1. vapor-phase ligand metathesis of BH2CH3 with SiH4 giving BH3 and SiH3CH3: transition-state theory with Eckart tunneling on CCSD(T)//ωB97X-D3(BJ) (remark: not checked against measurements) common logarithm of the high-pressure limiting rate coefficient in cm³ molecule⁻¹ s⁻¹ at 100 °C -25.3, common logarithm of the high-pressure limiting rate coefficient in cm³ molecule⁻¹ s⁻¹ at 200 °C -22.9, common logarithm of the high-pressure limiting rate coefficient in cm³ molecule⁻¹ s⁻¹ at 300 °C -21.3, common logarithm of the high-pressure limiting rate coefficient in cm³ molecule⁻¹ s⁻¹ at 400 °C -20.1
2. the gas-phase abstraction Ta(CH3)3Cl2 + GeH3 → Ta(CH3)3Cl + GeH3Cl: transition-state theory with Eckart tunneling on r2SCAN-D4//ωB97X-D3(BJ) (remark: not checked against measurements; a structure keeps a stray imaginary mode; strong spin-orbit coupling is left out) common logarithm of the high-pressure limiting rate coefficient in cm³ molecule⁻¹ s⁻¹ at 100 °C -19.6, common logarithm of the high-pressure limiting rate coefficient in cm³ molecule⁻¹ s⁻¹ at 200 °C -18.4, common logarithm of the high-pressure limiting rate coefficient in cm³ molecule⁻¹ s⁻¹ at 300 °C -17.5, common logarithm of the high-pressure limiting rate coefficient in cm³ molecule⁻¹ s⁻¹ at 400 °C -16.9
3. gas-phase protolysis SiH(N(CH3)2)3 + HCOOH → SiH(N(CH3)2)2(OCHO) + HN(CH3)2: transition-state theory with Eckart tunneling on r2SCAN-D4//ωB97X-D3(BJ) (remark: the same calculation in ωB97M-V missed its lab check on rates; overstated, as the saddle lies below the reactants) common logarithm of the high-pressure limiting rate coefficient in cm³ molecule⁻¹ s⁻¹ at 100 °C -11.3, common logarithm of the high-pressure limiting rate coefficient in cm³ molecule⁻¹ s⁻¹ at 200 °C -12.2, common logarithm of the high-pressure limiting rate coefficient in cm³ molecule⁻¹ s⁻¹ at 300 °C -12.7, common logarithm of the high-pressure limiting rate coefficient in cm³ molecule⁻¹ s⁻¹ at 400 °C -13.0
4. gas-phase reaction of MoBr4 with H2O giving the oxidative-addition product MoH(OH)Br4: transition-state theory with Eckart tunneling on r2SCAN-D4//ωB97X-D3(BJ) (remark: the same calculation in ωB97M-V missed its lab check on rates; a lower saddle may exist; needs a change of spin, so may be far slower; another path, which needs no crossing of spins, may set the rate; may be far slower at low pressure) log10(k∞/cm³ molecule⁻¹ s⁻¹) at 100 °C on the singlet surface -38.1, log10(k∞/cm³ molecule⁻¹ s⁻¹) at 200 °C on the singlet surface -32.8, log10(k∞/cm³ molecule⁻¹ s⁻¹) at 300 °C on the singlet surface -29.4, log10(k∞/cm³ molecule⁻¹ s⁻¹) at 400 °C on the singlet surface -26.9
5. the gas-phase protolysis TiF4 + PH3 → Ti(PH2)F3 + HF: transition-state theory with Eckart tunneling on PBE0-D3(BJ)//ωB97X-D3(BJ) (remark: the same calculation in ωB97M-V missed its lab check on rates) common logarithm of the high-pressure limiting rate coefficient in cm³ molecule⁻¹ s⁻¹ at 100 °C -33.9, common logarithm of the high-pressure limiting rate coefficient in cm³ molecule⁻¹ s⁻¹ at 200 °C -29.4, common logarithm of the high-pressure limiting rate coefficient in cm³ molecule⁻¹ s⁻¹ at 300 °C -26.5, common logarithm of the high-pressure limiting rate coefficient in cm³ molecule⁻¹ s⁻¹ at 400 °C -24.4
6. gas-phase reaction MoO2Br2 + Si(NH2)4 → MoO2(NH2)Br + SiBr(NH2)3, second reactant: a molecular model of an amino group; surface modeled: silicon nitride: transition-state theory with Eckart tunneling on PBE0-D3(BJ)//ωB97X-D3(BJ) (ωB97X-V for some structures) (remark: not checked against measurements; the pair has a much lower bound form, so the molecule may stay on the site instead; another of the model's groups binds in the highest saddle, which may lie too low; a lower saddle may exist; overstated, as the saddle lies below the reactants) common logarithm of the high-pressure limiting rate coefficient in cm³ molecule⁻¹ s⁻¹ at 100 °C -15.4, common logarithm of the high-pressure limiting rate coefficient in cm³ molecule⁻¹ s⁻¹ at 200 °C -15.7, common logarithm of the high-pressure limiting rate coefficient in cm³ molecule⁻¹ s⁻¹ at 300 °C -15.8, common logarithm of the high-pressure limiting rate coefficient in cm³ molecule⁻¹ s⁻¹ at 400 °C -15.9
7. the gas-phase protolysis MoBr4 + HN(CH3)2 → Mo(N(CH3)2)Br3 + HBr: transition-state theory with Eckart tunneling on PW6B95-D3(BJ)//ωB97X-D3(BJ) (remark: the same calculation in ωB97M-V missed its lab check on rates) common logarithm of the high-pressure limiting rate coefficient in cm³ molecule⁻¹ s⁻¹ at 100 °C -19.2, common logarithm of the high-pressure limiting rate coefficient in cm³ molecule⁻¹ s⁻¹ at 200 °C -18.1, common logarithm of the high-pressure limiting rate coefficient in cm³ molecule⁻¹ s⁻¹ at 300 °C -17.3, common logarithm of the high-pressure limiting rate coefficient in cm³ molecule⁻¹ s⁻¹ at 400 °C -16.7
8. gas-phase reaction of Pt(CH3)2(CO) with SiH2Cl2 giving the oxidative-addition product Pt(SiH2Cl)(CH3)2Cl(CO): transition-state theory with Eckart tunneling on PBE0-D3(BJ)//ωB97X-D3(BJ) (remark: the same calculation in ωB97M-V missed its lab check on rates; overstated, as the saddle lies below the reactants; may be far slower at low pressure) common logarithm of the high-pressure limiting rate coefficient in cm³ molecule⁻¹ s⁻¹ at 100 °C -13.0, common logarithm of the high-pressure limiting rate coefficient in cm³ molecule⁻¹ s⁻¹ at 200 °C -13.5, common logarithm of the high-pressure limiting rate coefficient in cm³ molecule⁻¹ s⁻¹ at 300 °C -13.9, common logarithm of the high-pressure limiting rate coefficient in cm³ molecule⁻¹ s⁻¹ at 400 °C -14.1